First-principles data

Q: What does DFT-r2SCAN give for LaZrNi2As2 (P-3m1)?
A: The ε<sub>2</sub> at 3 eV excluding the intraband (Drude) term is 11 and the ε<sub>2</sub> at 5 eV excluding the intraband (Drude) term is 7.6.

Q: What does DFT-r2SCAN give for Ti<sub>6</sub>C<sub>4</sub>Sb (Cmcm, no. 63)?
A: The ε<sub>2</sub> at 3 eV excluding the intraband (Drude) term is 15 and the ε<sub>2</sub> at 5 eV excluding the intraband (Drude) term is 10.

Task: estimate the DFT-r2SCAN result for HfCuAl (Imm2, no. 44).
Answer: shortest Cu–Al bond length 2.44 Å, shortest Hf–Cu bond length 2.86 Å and shortest Hf–Al bond length 2.87 Å

Q: What does DFT-r2SCAN give for W2Mo (C2/m)?
A: The N(E<sub>F</sub>) is 0.42 per eV per atom.

Q: What does r²SCAN shifted to the HSE06 gap give for Bi2OS2 (Cmc21)?
A: The calculated absorption threshold measured from the band-gap energy is 0.32 eV, the lowest photon energy with direct absorption coefficient α<sub>dir</sub> ≥ 10 μm⁻¹ is 2.77 eV, the direct optical absorption coefficient α at λ = 589 nm is 0.00 per μm and the theoretical maximum power conversion efficiency of a 0.5 μm thick solar cell from direct absorption is 12.7 %.

Q: What does DFT-r2SCAN give for Au<sub>3</sub>GaSn (P2<sub>1</sub>/m, no. 11)?
A: The Re(ε) at 633 nm is -16 and the imaginary part of the dielectric constant at a wavelength of 633 nm is 21.

Q: What does DFT-r2SCAN give for Na<sub>2</sub>Mg<sub>2</sub>P<sub>3</sub>O<sub>9</sub>N (P2<sub>1</sub>3, no. 198)?
A: The ΔE<sub>f</sub> is -2.51 eV atom⁻¹.

Q: What does DFT-r2SCAN give for Ni<sub>5</sub>Pd<sub>6</sub>Cu (Immm, no. 71)?
A: The N(E<sub>F</sub>) is 1.11 per eV per atom.